Calculated properties

1. Si0.5Ge0.5(100), with OH on each dimer's Si and H on its Ge, on alternate sides of the row versus amorphous SiO2 with 4.1 OH per nm², initial uptake of tricarbonyl(trimethylenemethane)ruthenium with no inhibitor, precursor gas at 10 Pa: transition-state theory on r2SCAN+rVV10 (no better than guessing on published processes) (remark: this method missed its lab check on sticking probabilities; first steps on ideal surfaces, not a film's selectivity; one patch of a glass that a learned potential made; the limits are for a further step that takes 1 s or no time; the reference surface relaxed to a lower form; the slab has a lower form; this approach missed its lab check on selectivity; uptake on hydroxylated SiGe is rough) lower limit of log10 of the uptake rate on hydroxylated SiGe over that on SiO2 (250 °C) -5.2, lower limit of log10 of the uptake rate on hydroxylated SiGe over that on SiO2 (350 °C) -6.4, upper limit of log10 of the uptake rate on hydroxylated SiGe over that on SiO2 (250 °C) -1.1, upper limit of log10 of the uptake rate on hydroxylated SiGe over that on SiO2 (350 °C) 1.1